First-principles data

1. P4mm PbTiO3(100) on Pnma Sn2S3(101): r²SCAN+rVV10 with HSE06 band edges band offset VBM(PbTiO3) − VBM(Sn2S3) -1.26 eV, band offset CBM(PbTiO3) − CBM(Sn2S3) 0.38 eV
2. rhombohedral Al2O3(0001) deposited on Fe(111): r²SCAN+rVV10 (remark: this method missed its lab check) film's static dielectric constant along the surface normal 11.3
3. MnPt(110) deposited on MnSe(100): r²SCAN+rVV10 with HSE06 band edges (remark: this method failed a lab check: a barrier's change between two metals on one substrate) Schottky barrier to the conduction band 1.41 eV, Schottky barrier to the valence band 0.78 eV
4. PdZn/diamond(100) Schottky junction: r²SCAN interfacial energy σ 4.38 J/m²
5. crystalline NbPd on amorphous ZrO2 with 7 O/nm² between them: r²SCAN (remark: a learned potential made the glass; this method failed its lab check) EWF 3.988 eV
6. crystalline NbC on amorphous HfO2 with 7 O/nm² between them: r²SCAN with HSE06 band edges (remark: a learned potential made the glass; doubtful) Schottky barrier to the valence band 3.673 eV
7. LiPb(10-11) deposited on BP(110): r²SCAN+rVV10 (remark: this method failed a lab check: work of separation) work of separation per unit area 1.18 J/m²
8. single-layer HfSe2 supported on PdBi2: r²SCAN+rVV10 unrelaxed work of separation W_sep 0.395 J/m², interlayer spacing at the contact 3.318 Å, work function Φ of the contact 3.773 eV, E_vac(with sheet) − E_vac(without sheet) 1.141 eV
9. In0.5625Al0.4375As0.0625P0.9375/GaAs heterojunction on a (001) GaAs substrate: HSE06 with spin–orbit coupling band offset CBM(GaAs) − CBM(In0.5625Al0.4375As0.0625P0.9375) -0.236 eV, band offset VBM(In0.5625Al0.4375As0.0625P0.9375) − VBM(GaAs) -0.646 eV, calculated bandgap of In0.5625Al0.4375As0.0625P0.9375 2.186 eV, calculated bandgap of GaAs 1.304 eV
10. Hf/3C-SiC(100) Schottky junction: r²SCAN with HSE06 band edges (remark: this method failed its lab check) Schottky barrier to the conduction band 0.56 eV, Schottky barrier to the valence band 1.67 eV [expt.: Hf on SiC (6H): Schottky barrier for electrons = 0.97 eV (n-type, I-V)]
11. NiSi2(111) deposited on AgCd2GaS4(100): r²SCAN+rVV10 (remark: this method failed a lab check: work of separation) work of separation per unit area 1.00 J/m²
12. Rh(111) deposited on Au(111): r²SCAN+rVV10 work of separation per unit area 3.00 J/m², minimum atom–atom distance between film and substrate 2.65 Å, work function difference (Rh minus Au) 0.07 eV